{"compound": "4H-SiC (P63mc) doped with sulfur to 3.0×10²¹ cm⁻³ (6.25% of the carbon sites)", "system": "ordered neutral h-site dopants, 4 Si neighbors, undoped-host lattice (r2SCAN), site sym. 3m, w/o SOC", "method": "r²SCAN", "remark": "not checked against measurements; the structure may be peculiar to so small a cell; another form is close in energy, and other methods may prefer it; the conduction band edge is ill-defined", "fourth-lowest split CBM level, shift on doping [eV]": 0.320, "weight in the spectral function of the fourth-lowest split conduction-band-edge level [%]": 24}